| compound | space group | case | method | remark | maximum zone-center phonon frequency (no LO-TO splitting) [1/cm] |
|---|---|---|---|---|---|
| trigonal Al2 C2 Sr1 | #164 | - | PET-OMat-S (machine-learned potential) | without LO-TO splitting | 551 |
| tetragonal Hf1 Nb1 Ru1 Zn1 | #139 | sheared by +3.38% between the [001] and [110] axes | GGA-PBEsol | without LO-TO splitting | 218 |
| arsenopyrite-type IrN2 | - | +1.2% (010) biaxial strain | HSE | without LO-TO splitting | 939 |
| monoclinic Pt2 S3 Se3 Ti1 | #8 | -2.25% (001) biaxial strain | PET-OMAD-S+D3(BJ) (machine-learned potential) | without LO-TO splitting | 415 |